Simulation summary

With SevenNet-l3i5 (machine-learned potential), we obtain for Ag₂CuBi (Pmm2, no. 25) a formation energy of 0.12 eV/atom.

With PET-MAD-S 1.6 (machine-learned potential), we obtain for ordered Si₀.₃Ge₀.₇ (Cm, no. 8) a formation energy of 0.00 eV/atom.